DFT results

| crystal | case | functional | remark | result |
|---|---|---|---|---|
| Al(CH3CH(CH2)CH3)2Cl* → Al(CH3CH(CH2)CH3)2* + Cl* on the Al-terminated NiAl(100) surface | - | optB88-vdW//rev-vdW-DF2 | the same calculation in rev-vdW-DF2 missed its lab check | energy barrier for the surface reaction from the adsorbed initial state 0.21 eV; transition-state energy referenced to the vapor-phase reactant -2.19 eV |
| fragmentation of surface-bound Mo(NH3)(PF3)3 into surface-bound Mo(NH3)(PF3)2 and PF3 on the (001) face of beta-Mo2N terminated by molybdenum and nitrogen | - | RPBE//rev-vdW-DF2 | a lower path, on which other bonds change too, may exist; only an estimate, as no saddle converged | energy barrier for the surface reaction from the adsorbed initial state 0.37 eV |
| surface reaction MoO2F2_ads → MoO2F_ads + F_ads on Mo(110) with 10.7 × 10¹⁴ cm⁻² of preadsorbed F | 1.12 nm² cell | rev-vdW-DF2 | this method missed its lab check on clean surfaces' barriers; the layer rearranges into a higher form than its reference, and a lower one may exist; the layer has a lower arrangement that the search missed; the saddle has no imaginary mode on a rigid slab; an earlier saddle may be higher | energy barrier for the surface reaction from the adsorbed initial state 0.13 eV |
| CH3C(O)2CHC(CH)O(a) → CH3C(O)2CHC(C)O(a) + H(a) on the Rh(100) facet | - | RPBE//rev-vdW-DF2 | - | energy barrier for the surface reaction from the adsorbed initial state 0.71 eV |